{"compound": "Mg2MnWO6", "space_group": "R3", "method": "r²SCAN+U", "second-order elastic constant C15 [GPa]": 4.3}
{"compound": "Nb4InAlC2", "space_group": "P-6m2, no. 187", "method": "DFT (r2SCAN)", "second-order elastic constant C11 [GPa]": 313, "second-order elastic constant C12 [GPa]": 86.0, "second-order elastic constant C13 [GPa]": 122, "second-order elastic constant C33 [GPa]": 297, "second-order elastic constant C44 [GPa]": 127}